Simulation summary

[LAK with a full core hole on r²SCAN geometries] low-density amorphous structure of InGaZnO4 at 5.53 grams per cubic centimetre, O atom (neighbours Ga at 1.88 Å (which has 4 O), Ga at 1.91 Å (4 O), Zn at 2.06 Å (4 O), Zn at 2.40 Å (4 O); 2.29 Å from the defect) at an O vacancy (charge 0; the missing O was bonded to 1 In, 1 Ga and 1 Zn; nearest metals Zn at 2.2 Å, In at 2.2 Å, Ga at 2.6 Å, Zn at 3.2 Å and Zn at 3.3 Å) (remark: such values missed their lab check; a learned potential made the glass; it may ionize in a larger cell): O K-edge XANES onset shift (same atom, with defect minus without) = -0.02 eV, shift in the center of gravity of the O K-edge absorption relative to the same atom without the defect = -0.24 eV